First-principles data

formula	symmetry	system	theory	remark	result
Mn2Na14O9	P-3	neutral V_Na (site 1 of 3), simulation box of 25 atoms	SCAN	-	net spin magnetisation per cell 9 Bohr magnetons; maximum atom-resolved spin moment 4.360 Bohr magnetons
Ge3Si	P-4m2	neutral V_Ge (next to 2 Ge and 2 Si), simulation box of 32 atoms	PBE	doubtful	net spin magnetisation per cell 0.369 Bohr magnetons; maximum atom-resolved spin moment 0.043 Bohr magnetons
Al2InP3	P3m1	neutral Al_P (next to 1 Al and 3 In), simulation box of 24 atoms	r2SCAN	doubtful	net spin magnetisation per cell 0.010 Bohr magnetons
Al2TeSe	-	Cl_Se in a sheet, 1/9 substitution	PBEsol	-	net spin magnetisation per cell 1 Bohr magnetons; maximum atom-resolved spin moment 0.024 Bohr magnetons
CdNiTiTe4	-	neutral Cd-on-Te antisite (next to 3 Ni and 3 Ti) in a sheet, 28-atom cell	LDA	doubtful	net spin magnetisation per cell 0.001 Bohr magnetons; maximum atom-resolved spin moment 0.001 Bohr magnetons
Heusler Co2FeGe	Fm-3m	neutral V_Ge, simulation box of 32 atoms	SCAN	-	net spin magnetisation per cell 44 Bohr magnetons; maximum atom-resolved spin moment 3.035 Bohr magnetons
zirconium silicate	Imm2	Sb_Zr, doped with 25% antimony, biaxially strained by -1.5% in the ordered crystal's own (110) plane	PBE	-	net spin magnetisation per cell 1 Bohr magnetons; maximum atom-resolved spin moment 0.186 Bohr magnetons
TiGeO4	Cmmm	N substituting for O (next to 2 Ge and 1 Ti), 12.5% N	PBEsol	-	net spin magnetisation per cell 1 Bohr magnetons; maximum atom-resolved spin moment 0.568 Bohr magnetons
carbon	-	As_C in a sheet, 1/32 substitution	PBE	doubtful	net spin magnetisation per cell 1 Bohr magnetons
GeSiN2O	Cm	neutral V_Ge, simulation box of 30 atoms	PBEsol	-	net spin magnetisation per cell 4 Bohr magnetons
Al7ScN8	Cm	Hg_Al (site 3 of 5), Hg doping level: 14.3%	PBE	-	net spin magnetisation per cell 1 Bohr magnetons; maximum atom-resolved spin moment 0.189 Bohr magnetons
Pb2SSe	R-3m	P_S, P doping level: 25%	PBE	doubtful	net spin magnetisation per cell 0.406 Bohr magnetons; maximum atom-resolved spin moment 0.050 Bohr magnetons
GaBaBO3H2	P63/m	Ge_B, Ge doping level: 25%	PBEsol	-	net spin magnetisation per cell 1 Bohr magnetons; maximum atom-resolved spin moment 0.207 Bohr magnetons
Mg2SrN2	P-3m1	Sb_Mg, Sb doping level: 5.56%	PBE	doubtful	net spin magnetisation per cell 0.405 Bohr magnetons; maximum atom-resolved spin moment 0.017 Bohr magnetons
GaInSe2	P-3m1	Zn_Ga, 1-in-8 doping, with -1.2% equibiaxial strain parallel to (0001)	r²SCAN+D3(BJ)	doubtful: the moment doesn't fit the electron count, so bands are partly filled on this k-mesh	net spin magnetisation per cell 0.555 Bohr magnetons; maximum atom-resolved spin moment 0.023 Bohr magnetons
scheelite hafnium germanate	-	Bi_Ge, 1/4 substitution	revPBE	-	net spin magnetisation per cell 0.958 Bohr magnetons; maximum atom-resolved spin moment 0.170 Bohr magnetons
aluminum phosphide	I-4m2	Si_P, 1-in-27 doping, with -0.8% equibiaxial strain parallel to (001)	PBE	doubtful: the moment doesn't fit the electron count, so bands are partly filled on this k-mesh	net spin magnetisation per cell 0.501 Bohr magnetons; maximum atom-resolved spin moment 0.069 Bohr magnetons
GaInN2	P3m1	Mg_Ga, 1/9 substitution	LDA	doubtful	net spin magnetisation per cell 0.000 Bohr magnetons; maximum atom-resolved spin moment 0.000 Bohr magnetons
ZnCoSiO4	Imma	neutral V_Co, simulation box of 28 atoms	PBEsol	doubtful: the moment doesn't fit the electron count, so bands are partly filled on this k-mesh	net spin magnetisation per cell 3.144 Bohr magnetons; maximum atom-resolved spin moment 2.697 Bohr magnetons
GaInAs2	P3m1	neutral V_As (site 3 of 6), simulation box of 48 atoms	r2SCAN	doubtful: the moment doesn't fit the electron count, so bands are partly filled on this k-mesh	net spin magnetisation per cell 0.763 Bohr magnetons; maximum atom-resolved spin moment 0.044 Bohr magnetons
calcite-type chromium borate	-	neutral O_i, simulation box of 40 atoms	PBEsol	-	net spin magnetisation per cell 24 Bohr magnetons; maximum atom-resolved spin moment 2.837 Bohr magnetons
Nb2WVO8	Cmm2	neutral O vacancy (site 1 of 4), 24-atom cell	HSE06	not the ground state	net spin magnetisation per cell 3.981 Bohr magnetons; maximum atom-resolved spin moment 1.492 Bohr magnetons
w-BN	P63mc	C substituting for N, 1 in 24	PBEsol	doubtful	net spin magnetisation per cell 0.310 Bohr magnetons; maximum atom-resolved spin moment 0.048 Bohr magnetons
InAlS3	R-3	Sn substituting for Al, 1 in 6	PBE+D3(BJ)	doubtful	net spin magnetisation per cell 0.445 Bohr magnetons; maximum atom-resolved spin moment 0.075 Bohr magnetons